{"formula": "α-cristobalite SiO2(101) with 4.9 single Si-OH groups per nm²", "case": "etch step (*NH)(*O)2SiF + HF(g) + H2O(g) → (*O)2SiF2···*NH2 + H2O(g) (HF adding across the Si-N back bond, with H2O as the proton's relay; NH in place of one of the site's O neighbours), 1.63 nm² supercell", "xc": "ωB97M-V//r²SCAN+rVV10 with a CCSD(T) cluster correction", "remark": "not checked against measurements", "E_ads of both molecules together before reaction (negative if bound) [eV]": -1.04, "net reaction energy including product desorption, relative to the separated reactants [eV]": -0.43, "E(adsorbed products) − E(separated reactants) [eV]": -0.88, "energy change on desorption of the gaseous product [eV]": 0.46}